DFT results

formula, symmetry, system, theory, result
Co3Ga4, R-3m, "iridium-on-cobalt substitution (11-fold site), site fraction 1/12", DFT-PBEsol, density of states N(E) averaged over approximately EF ± 0.4 eV 0.700 states/eV per atom
Nb6CuPb, Pm-3, -, DFT (r2SCAN), density of states N(E) averaged over approximately EF ± 0.4 eV 1.202 states/eV per atom; mixing energy relative to Nb3Cu and Nb3Pb in the Pm-3n structure 64.07 meV/atom
MgIrCoAl, F-43m, "zinc-on-cobalt substitution, site fraction 1/8", DFT-PBEsol, density of states N(E) averaged over approximately EF ± 0.4 eV 0.588 states/eV per atom; spin polarization near the Fermi level -6.30 %; total magnetic moment per cell 0.450 μ_B; maximum atom-resolved spin moment 0.466 μ_B
HfZrCo2Ni2Zn2, P-4m2, -, DFT-PBEsol, density of states N(E) averaged over approximately EF ± 0.4 eV 0.717 states/eV per atom; mixing energy relative to ZrCoNiZn and HfCoNiZn in the F-43m structure 0.297 meV/atom
Sc4Ag2ZnAl, R-3m, "neutral silver-on-scandium antisite (14-fold site), supercell size: 32 atoms", optPBE-vdW, density of states N(E) averaged over approximately EF ± 0.4 eV 0.892 states/eV per atom
Y3BiTe2, C2/m, "scandium-on-yttrium substitution (site 2 of 2), site fraction 1/15", DFT (r2SCAN), density of states N(E) averaged over approximately EF ± 0.4 eV 0.473 states/eV per atom
Hf2Zr2TaSe10, P-3m1, "neutral interstitial hafnium, supercell size: 45 atoms", SG4, density of states N(E) averaged over approximately EF ± 0.4 eV 0.351 states/eV per atom
La2RuNi3Si4, P-4m2, "copper-on-nickel substitution (4-fold site), 16.7% Cu doping", vdW-DF3-opt1, density of states N(E) averaged over approximately EF ± 0.4 eV 0.537 states/eV per atom